Computed values

Crystal & Space group & System & Functional & Remark & Result \\
\hline
Ti(N(CH3)2)4 + SiH2Cl2 → TiH(N(CH3)2)3 + SiHCl2N(CH3)2 (gas phase) & - & - & ωB97X-D3(BJ) & - & S(TS) − ΣS(isolated starting reactants) at 298 K and 1 bar for step 2 of 2 on the singlet path -215.5 J/(mol K); zero-point energy contribution to the transition-state enthalpy relative to the separated reactants (singlet pathway, step 2 of 2) 8.1 kJ mol⁻¹ \\
Pt(CH2CHCH2)2 on Si-terminated PtSi(011) (cell axes b < a < c) pre-covered with 5.7 I/nm² & - & simulation cell of 1.58 nm² in the surface plane & optB88-vdW//rev-vdW-DF2 & the same calculation in rev-vdW-DF2 missed its lab check on clean surfaces; the surface itself rearranges; the layer rearranges into a higher form than its reference, and a lower one may exist; an adsorbed state may be short-lived & adsorption energy ΔE_ads (exothermic negative) -0.72 eV; E_ads − E_ads(clean surface), positive if weaker 3.22 eV \\
amorphous InGaZnO_x (In/Ga/Zn molar ratio 3/1/1) & - & O atom (bonded to 2 In and 1 Ga; to 2 In and 2 Zn without the defect; 3.60 Å from the defect) at interstitial H (charge -1; as a hydroxyl; nearest metals Zn at 2.4 Å, In at 2.6 Å, Ga at 2.6 Å, In at 2.7 Å and In at 2.9 Å) & LAK on r²SCAN geometries & such values missed their lab check; a learned potential made the glass; metals trap two of the electrons, and in HSE06 such forms are almost never as stable as charge +1; includes a lasting rearrangement of the glass & oxygen-17 quadrupolar coupling C_Q 3.62 MHz \\
cubic Au-Al compound AuAl2 & #225 & bound B–vacancy pair, with the vacancy on the Al site, & RPBE on rescaled r²SCAN geometries & not checked against measurements; the lowest interstitial has a host atom off its site, which may take a high barrier to reach & log₁₀(N_vac/N_host) for a trapped B fraction of 0.5 at T = 100 °C -28.2; log₁₀(N_vac/N_host) for a trapped B fraction of 0.5 at T = 400 °C -15.7; log₁₀(N_vac/N_host) for a trapped B fraction of 0.5 at T = 800 °C -9.9 \\
isolated Mn adatom on Pd(100) & - & - & DFT (PBEsol) & - & dTS(ad–Pd), shortest, lowest-barrier hop 2.36 Å; zTS − z_top(clean) for the lowest-barrier hop 1.81 Å; net Bader charge at the saddle point of the lowest-energy hopping path 0.68 e; adatom spin moment magnitude (Hirshfeld) at the lowest-barrier hopping saddle point 4.53 μB \\
amorphous SiO2 on amorphous InGaZnO4 (model 2) & - & added F atom (bonded to 1 Si at 1.92 Å and 1 In at 2.19 Å with an angle of 100°; 1.4 Å into the amorphous SiO2 from the interface) at an O vacancy with added 2 F (charge 0; 1.8 Å into the amorphous SiO2 from the interface) in a stack & HSE06 ΔSCF & atoms' shifts narrowly missed their lab check; one small model of the interface & F 1s core-level binding energy referenced to the a-InGaZnO4 VBM (calibrated against one experimental line) 682.03 eV \\
amorphous Ga2O3 & - & O atom (bonded to 3 Ga at 1.86 to 1.93 Å) (the 2nd highest in coupling of 3 such), defect-free, quenched sample 5 & DFT (r2SCAN) & such values missed their lab check; a learned potential made the glass & oxygen-17 quadrupolar coupling C_Q 5.43 MHz; EFG asymmetry parameter η 0.51 \\
monoclinic ScAl7N8 (scandium aluminum nitride) & #8 & selenium substitutional on nitrogen, ordered compound, not a random alloy, Wyckoff site 2a, 4 × Al at d_avg = 1.94 Å & hybrid DFT (HSE06) & - & nearest-neighbour Se–Al distance, charge state +1 2.33 Å; Se dopant offset from the lattice site at q = +1 0.11 Å \\
vapor-phase SiF2 insertion into a bond of RhH(CO)4 producing Rh(SiHF2)(CO)4 & - & - & ωB97M-V//ωB97X-D3(BJ) & this method missed its lab check on activation energies & activation enthalpy at 298 K relative to the separated reactants on the singlet surface 101.8 kJ mol⁻¹ \\
gaseous BMe2(dmp) & - & name: (3-dimethylaminopropyl)dimethylborane & binary-encounter-Bethe (BEB) theory on Hartree-Fock orbitals with an ωB97M-V threshold & not checked against measurements & E(σ_max) for electron-impact ionization 75 eV \\
amorphous Ga-Zn oxide (Ga:Zn = 5:1) & - & Ga atom (bonded to 5 O; 3.70 Å from the defect) at an O vacancy holding one H (charge -1; as H on metal; the missing O was bonded to 3 Ga and 1 Zn; nearest metals Ga at 1.6 Å, Ga at 1.7 Å, Ga at 2.3 Å, Zn at 2.6 Å and Ga at 3.4 Å) & DFT (r2SCAN) & not checked against measurements; a learned potential made the glass; metals trap two of the electrons; without the cell's charged background, about 0.2 eV higher per unit of positive charge; with the core hole its sign may differ & initial-state ΔBE(Ga 1s) vs. the Ga mean in the defect-free film -0.04 eV; initial-state gallium 1s core-electron binding energy minus that of the same atom without the defect -0.07 eV \\
interstitial N2 in an amorphous In–Ga–Zn oxide with atomic ratio In:Ga:Zn = 1:1:4 & - & charge 0, as an N2 molecule, with N bonded to no metal, and N bonded to Zn at 2.46 Å & DFT (r2SCAN) & a learned potential made the glass & r(N–N) 1.096 Å; highest harmonic wavenumber of the defect with the host atoms frozen 2359 cm^-1; mean Bader atomic charge QB of the specified N atoms -0.05 e \\
amorphous InGaZnO4 with 6.9 OH per nm² & - & band of the O-H stretch of OH bonded to Ga (2 modes per cell) at the reacting site before the step O-H* + O-AlCl2* → (O)2AlCl* + HCl (earlier: AlCl3 monomer binds at O-H and loses Cl as HCl), 1.2 nm² cell & r²SCAN+rVV10 & not checked against measurements; one small patch, and a learned potential made the glass; other bonds also changed, which the equation doesn't show & IIR per cell (E ⊥ surface) 17 km/mol \\
diamond cubic Si & Fd-3m & Sb on Si's site next to Te on Si's site, charge 0, spin 1/2, about C3v symmetry, nucleus: Si with 3 Si at 2.33 to 2.34 Å and 1 Te at 2.57 Å, with the most spin, mean of 3 alike & hybrid DFT (HSE06) & the cell is far too small for this state; the isotropic part lacks core polarization & ²⁹Si isotropic hf coupling (Axx + Ayy + Azz)/3 -11.8 MHz; anisotropic part b of the silicon-29 hyperfine interaction (where A∥ = a + 2b) -9.73 MHz \\
amorphous InGaZnO_x (In/Ga/Zn molar ratio 10/1/1) & - & O atom (bonded to 4 In; 2.97 Å from the defect) at an O vacancy holding one H (charge +1; as H on metal; the missing O was bonded to 4 In; nearest metals In at 2.1 Å, In at 2.1 Å, In at 2.5 Å, In at 2.9 Å and Zn at 3.7 Å) & DFT (r2SCAN) & such values missed their lab check; a learned potential made the glass & oxygen-17 quadrupolar coupling C_Q 2.65 MHz; EFG asymmetry parameter η 0.88 \\
4H-SiC & - & silicon-on-carbon antisite defect neighboring a phosphorus substitutional on carbon, 4H polytype, charge +1, Cs symmetry, local vibrational mode: the 2nd highest of 3, in a phonon gap & DFT (r2SCAN) & - & fractional contribution of the defect's silicon atom to the kinetic energy of the mode 0.45; E_kin(atom)/E_kin(mode) for Si at 2.15 Å from the defect's Si (higher ratio of 2 such atoms) 0.21; E_kin(atom)/E_kin(mode) for Si at 2.15 Å from the defect Si (smaller ratio of 2 such atoms) 0.20; inclination to the c axis of the motion of the silicon atom in the defect 89 deg \\
w-AlN & - & vacant aluminum site neighboring a scandium substitutional on aluminum, charge -2, spin 1/2, about C1 symmetry, nucleus: Al with 4 N at 1.88 to 1.90 Å, 4.6 Å from the atom with the most spin & hybrid DFT (HSE06) & the isotropic part lacks core polarization & ²⁷Al isotropic hyperfine coupling constant 5.34 MHz; b(²⁷Al) = (A∥ − A_iso)/2 1.06 MHz \\
o-HfO2 & #29 & nitrogen substitutional on oxygen neighboring a nitrogen substitutional on oxygen, charge -1, spin 1/2, on the O site with 3 Hf at a mean 2.10 Å and the O site with 4 Hf at a mean 2.18 Å, about C1 symmetry, nucleus: N with 4 Hf at 2.08 to 2.17 Å, part of the defect, 2.77 Å from the atom with the most spin & PBEsol on HSE06 geometries & this charge is never the stable one; the electron may be partly the host's own & isotropic part of the nitrogen-14 hyperfine tensor 7.53 MHz; nitrogen-14 anisotropic hyperfine parameter (A∥ − a)/2 4.57 MHz; quadrupolar coupling constant CQ for nitrogen-14 1.35 MHz; atomic spin population (Voronoi partitioning) 0.093 electrons \\
bare TiN(100) following sulfur adsorption, 2.8 × 10¹⁴ cm⁻² S added & - & reaction 1/2 S2(g) → S(surface), lateral cell area of 0.71 nm² & r²SCAN+rVV10 & not checked against measurements; a rebuilt layer, which a real surface needn't reach & mean energy of reaction for building up this coverage from zero -1.57 eV; mean reaction energy between 1.4 nm⁻² and this coverage -1.36 eV \\
gaseous P(OEt)3 & - & name: triethoxyphosphine & binary-encounter-Bethe (BEB) theory on G0W0 levels//ωB97X-D3(BJ) & not checked against measurements & Maxwellian EII rate coefficient at kT_e = 2 eV 4.7e-16 m³/s; Maxwellian EII rate coefficient at kT_e = 3 eV 4.1e-15 m³/s; Maxwellian EII rate coefficient at kT_e = 5 eV 2.9e-14 m³/s; Maxwellian EII rate coefficient at kT_e = 10 eV 1.6e-13 m³/s \\
antiferrodistortive SrTiO3 & - & ruthenium substitutional on titanium, total magnetic moment 3 μB for q = +1 and 2 μB for q = 0 & DFT (r2SCAN) & depends on the cell's size; may include a distortion of the host itself; this method missed its lab check & transition level ε(+/0) measured from the VBM 1.46 eV; transition level ε(+/0) measured down from the CBM 0.85 eV \\
tetragonal Al-Zr compound Al3Zr & #139 & suspended (101)-oriented film, 2 nm in thickness,, D0₂₃ structure, symmetric Al-terminated slab of 41 layers, cut 0.49 Å above the next Al atomic plane, T = 300 K, transport direction [1-1-1] & PBEsol + non-self-consistent spin-orbit coupling on rescaled r²SCAN geometries & not checked against measurements & width-normalised ballistic conductance for a chemical potential shift of -0.2 eV 6.05 G₀/nm; width-normalised ballistic conductance for a chemical potential shift of -0.1 eV 6.65 G₀/nm; width-normalised ballistic conductance for a chemical potential shift of +0.1 eV 4.88 G₀/nm; width-normalised ballistic conductance for a chemical potential shift of +0.2 eV 4.46 G₀/nm \\
amorphous hydrogenated silicon carbide (a-SiC:H) containing 42 at.% hydrogen (Si40C44H60 model) & - & reaction Si-C + HBr → Si-Br + H-C of one molecule with one Si-C bond, lowest value found among bonds of this type & r²SCAN on r²SCAN+rVV10 geometries & the same calculation in r2SCAN+rVV10 missed its lab check on reaction energies; the glass is a bond-switching model & E(product) − E(empty glass) − E(free molecule) -1.14 eV \\
Ge(100)-(2×1) passivated with one I per dimer atom (two per dimer) & - & etch step (*Ge)2(*GeI)GeI + I(g) → (*Ge)2GeI2 + *GeI• (I• breaking the Ge-Ge dimer bond), lateral cell area of 1.28 nm² & HSE06-D3(BJ)//r²SCAN+rVV10 with a ωB97M-V cluster correction & r2SCAN+rVV10 missed its lab check on barriers; a barrierless path may exist; its electronic state is in doubt; semilocal DFT tends to lower or remove radicals' barriers & ΔE‡ relative to the adsorbed state 1.40 eV; overall energy barrier (largest energy rise from any state to any later state) 1.40 eV \\